Simulation summary

| formula | symmetry | case | functional | density of states N(E) averaged over approximately E$_F$ ± 0.2 eV [states/eV per atom] |
|---|---|---|---|---|
| YGa$_3$Al$_2$(10$\bar{1}$0) | P$\bar{3}$m1, no. 164 | 15.7 Å thin film | DFT-PBEsol | 0.357 |
| Sc5SbSe5 | C2/m | (100) surface, 11.5 Å film | DFT-HSE06 | 0.371 |